First-principles data

* Mg2H7P3O7 (space group C2): PBE formation energy -1.41 eV/atom
* BaLu2F8 (space group I-4m2): PBE formation energy -3.70 eV/atom